Simulation summary

At the r2SCAN+rVV10 level, PbSr5Te6 [C2/m, no. 12] shows a V/N of 36.6 Å3/atom.
According to r2SCAN meta-GGA, AgPd3K2 [R-3m, no. 166] has a V/N of 20.8 Å3/atom.
At the r2SCAN+rVV10 level, Rh3Cs2S4 [Fmmm, no. 69] shows a V/N of 25.1 Å3/atom.
At the r2SCAN meta-GGA level, Sn2MgBa3 [Ibam, no. 72] shows a V/N of 40.5 Å3/atom.